Calculated properties

DFT (r2SCAN) predicts that P on Si's site near Si on Ni's site in Ni2Si [Pnma] (replacing one 4c Ni atom whose nearest neighbor is Si at 2.32 Å) has a Δr(P, nearest ideal Si site) of 0.25 angstrom.